{"formula": "ScZnGa", "sg": "P63/mmc", "xc": "DFT (r2SCAN)", "electrons per atom (filled shells, Sc 3d)": 2.0, "band centre from the Fermi level (filled shells, Sc 3d) [eV]": -1.76, "electrons per atom (filled shells, Zn 3d)": 9.9, "band centre from the Fermi level (filled shells, Zn 3d) [eV]": -7.56, "electrons per atom (filled shells, Ga 4s)": 1.3, "band centre from the Fermi level (filled shells, Ga 4s) [eV]": -6.84}
{"formula": "La4GeSiSe2", "sg": "No. 74", "xc": "r2SCAN+rVV10", "electrons per atom (filled shells, La 5d)": 2.0, "electrons per atom (filled shells, La 4f)": 0.1, "band centre from the Fermi level (filled shells, La 4f) [eV]": -1.35, "electrons per atom (filled shells, Ge 4s)": 1.4, "band centre from the Fermi level (filled shells, Ge 4s) [eV]": -7.11, "electrons per atom (filled shells, Ge 4p)": 3.1}
{"formula": "ScHfZrAl", "sg": "No. 47", "xc": "DFT (r2SCAN)", "electrons per atom (filled shells, Sc 3d)": 1.9, "band centre from the Fermi level (filled shells, Sc 3d) [eV]": -1.36, "electrons per atom (filled shells, Hf 5d)": 3.1, "band centre from the Fermi level (filled shells, Hf 5d) [eV]": -1.48, "electrons per atom (filled shells, Zr 4d)": 3.2, "band centre from the Fermi level (filled shells, Zr 4d) [eV]": -1.47}
{"formula": "K5Cd3F12", "sg": "No. 189", "xc": "DFT (r2SCAN)", "electrons per atom (filled shells, K 3p)": 6.0, "band centre from the Fermi level (filled shells, K 3p) [eV]": -9.84, "electrons per atom (filled shells, Cd 4d)": 9.9, "band centre from the Fermi level (filled shells, Cd 4d) [eV]": -5.16, "electrons per atom (filled shells, F 2p)": 5.7, "band centre from the Fermi level (filled shells, F 2p) [eV]": -1.47}
{"formula": "Eu2(SO4)3", "sg": "No. 167", "xc": "DFT (r2SCAN)", "electrons per atom (filled shells, O 2p)": 4.8, "band centre from the valence band top (filled shells, O 2p) [eV]": -2.76}
{"formula": "La6Si2AsI3", "sg": "No. 12", "xc": "r2SCAN+rVV10", "electrons per atom (filled shells, La 5d)": 2.2, "band centre from the Fermi level (filled shells, La 5d) [eV]": -2.36, "electrons per atom (filled shells, La 4f)": 0.1, "band centre from the Fermi level (filled shells, La 4f) [eV]": -1.97, "electrons per atom (filled shells, Si 3p)": 2.9, "band centre from the Fermi level (filled shells, Si 3p) [eV]": -1.59}
{"formula": "MgPtZn", "sg": "No. 189", "xc": "DFT (r2SCAN)", "electrons per atom (filled shells, Pt 5d)": 9.5, "band centre from the Fermi level (filled shells, Pt 5d) [eV]": -3.34, "electrons per atom (filled shells, Zn 3d)": 10, "band centre from the Fermi level (filled shells, Zn 3d) [eV]": -7.38}
{"formula": "PtSe2", "sg": "No. 166", "xc": "r2SCAN+rVV10", "electrons per atom (filled shells, Pt 5d)": 8.4, "band centre from the valence band top (filled shells, Pt 5d) [eV]": -4.13, "electrons per atom (filled shells, Se 4p)": 4.3, "band centre from the valence band top (filled shells, Se 4p) [eV]": -3.47}
{"formula": "Ba2Fe2P2N", "sg": "No. 12", "xc": "DFT (r2SCAN)", "electrons per atom (filled shells, N 2p)": 4.4, "band centre from the valence band top (filled shells, N 2p) [eV]": -3.29}
{"formula": "Sr2RhC2", "sg": "No. 164", "xc": "DFT (r2SCAN)", "electrons per atom (filled shells, Rh 4d)": 8.6, "band centre from the Fermi level (filled shells, Rh 4d) [eV]": -2.69, "electrons per atom (filled shells, C 2p)": 3.4, "band centre from the Fermi level (filled shells, C 2p) [eV]": -5.38}
{"formula": "Sr2Au3GaSn4", "sg": "P-4m2", "xc": "DFT (r2SCAN)", "electrons per atom (filled shells, Sn 5s)": 1.5, "band centre from the Fermi level (filled shells, Sn 5s) [eV]": -7.50, "electrons per atom (filled shells, Sn 5p)": 3.1, "band centre from the Fermi level (filled shells, Sn 5p) [eV]": -3.13}
{"formula": "La3MnSi2", "sg": "No. 62", "xc": "DFT (r2SCAN)", "electrons per atom (filled shells, Si 3p)": 3.1, "band centre from the Fermi level (filled shells, Si 3p) [eV]": -1.87}
{"formula": "InSnTe2", "sg": "R-3m", "xc": "r2SCAN+rVV10", "electrons per atom (filled shells, Te 5s)": 1.7, "band centre from the Fermi level (filled shells, Te 5s) [eV]": -11.52, "electrons per atom (filled shells, Te 5p)": 4.3, "band centre from the Fermi level (filled shells, Te 5p) [eV]": -3.10}
{"formula": "La2CuZn3Ge4", "sg": "No. 115", "xc": "DFT (r2SCAN)", "electrons per atom (filled shells, Zn 3d)": 9.9, "band centre from the Fermi level (filled shells, Zn 3d) [eV]": -8.16, "electrons per atom (filled shells, Ge 4s)": 1.5, "band centre from the Fermi level (filled shells, Ge 4s) [eV]": -8.95, "electrons per atom (filled shells, Ge 4p)": 3.3, "band centre from the Fermi level (filled shells, Ge 4p) [eV]": -3.33}
{"formula": "Ti4ZnSbN2", "sg": "No. 187", "xc": "DFT (r2SCAN)", "electrons per atom (filled shells, Ti 3d)": 2.8, "band centre from the Fermi level (filled shells, Ti 3d) [eV]": -2.54, "electrons per atom (filled shells, Zn 3d)": 9.9, "band centre from the Fermi level (filled shells, Zn 3d) [eV]": -6.95, "electrons per atom (filled shells, Sb 5s)": 1.6, "band centre from the Fermi level (filled shells, Sb 5s) [eV]": -10.54}
{"formula": "C12H14Cl2I4N2Pb", "sg": "No. 14", "xc": "r2SCAN+rVV10", "electrons per atom (filled shells, N 2p)": 3.8, "band centre from the valence band top (filled shells, N 2p) [eV]": -9.07, "electrons per atom (filled shells, H 1s)": 0.6, "band centre from the valence band top (filled shells, H 1s) [eV]": -7.26, "electrons per atom (filled shells, Pb 6s)": 2.0, "band centre from the valence band top (filled shells, Pb 6s) [eV]": -6.87}
{"formula": "FeNbSe3", "sg": "P21/m", "xc": "r2SCAN+rVV10", "electrons per atom (filled shells, Fe 3d)": 6.5, "band centre from the Fermi level (filled shells, Fe 3d) [eV]": -3.07, "electrons per atom (filled shells, Nb 4d)": 4.1, "band centre from the Fermi level (filled shells, Nb 4d) [eV]": -3.02, "electrons per atom (filled shells, Se 4p)": 4.4, "band centre from the Fermi level (filled shells, Se 4p) [eV]": -3.22}
{"formula": "Ba(H2PO2)2", "sg": "No. 68", "xc": "r2SCAN+rVV10", "electrons per atom (filled shells, O 2p)": 5.1, "band centre from the valence band top (filled shells, O 2p) [eV]": -2.18}
{"formula": "Ti3VMo", "sg": "No. 11", "xc": "DFT (r2SCAN)", "electrons per atom (filled shells, Ti 3d)": 2.9, "band centre from the Fermi level (filled shells, Ti 3d) [eV]": -1.36, "electrons per atom (filled shells, V 3d)": 3.9, "band centre from the Fermi level (filled shells, V 3d) [eV]": -1.44, "electrons per atom (filled shells, Mo 4d)": 5.6, "band centre from the Fermi level (filled shells, Mo 4d) [eV]": -1.79}
{"formula": "Cu2CdSiTe2Se2", "sg": "No. 42", "xc": "r2SCAN+rVV10", "electrons per atom (filled shells, Cu 3d)": 9.8, "band centre from the valence band top (filled shells, Cu 3d) [eV]": -2.12, "electrons per atom (filled shells, Cd 4d)": 10, "band centre from the valence band top (filled shells, Cd 4d) [eV]": -9.13, "electrons per atom (filled shells, Si 3p)": 2.4, "electrons per atom (filled shells, Te 5s)": 1.8}
{"formula": "Pd4Pt4Al", "sg": "No. 139", "xc": "DFT (r2SCAN)", "electrons per atom (filled shells, Pd 4d)": 9.3, "band centre from the Fermi level (filled shells, Pd 4d) [eV]": -2.86, "electrons per atom (filled shells, Pt 5d)": 9.0, "band centre from the Fermi level (filled shells, Pt 5d) [eV]": -3.26, "electrons per atom (filled shells, Al 3p)": 2.1, "band centre from the Fermi level (filled shells, Al 3p) [eV]": -4.69}
{"formula": "Na2Ca2NpO6", "sg": "No. 12", "xc": "r2SCAN+U", "electrons per atom (filled shells, Np 6d)": 1.7, "band centre from the valence band top (filled shells, Np 6d) [eV]": -2.83, "electrons per atom (filled shells, Np 5f)": 3.6, "band centre from the valence band top (filled shells, Np 5f) [eV]": -1.09, "electrons per atom (filled shells, O 2p)": 4.9, "band centre from the valence band top (filled shells, O 2p) [eV]": -1.64}
{"formula": "Sc4Nb2Al3C3", "sg": "No. 15", "xc": "DFT (r2SCAN)", "electrons per atom (filled shells, C 2p)": 3.3, "band centre from the Fermi level (filled shells, C 2p) [eV]": -3.02}
{"formula": "Sb3AsS6", "sg": "No. 36", "xc": "r2SCAN+rVV10", "electrons per atom (filled shells, Sb 5s)": 1.8, "band centre from the valence band top (filled shells, Sb 5s) [eV]": -8.18, "electrons per atom (filled shells, Sb 5p)": 2.4, "electrons per atom (filled shells, As 4s)": 1.8, "band centre from the valence band top (filled shells, As 4s) [eV]": -10.26, "electrons per atom (filled shells, As 4p)": 2.7}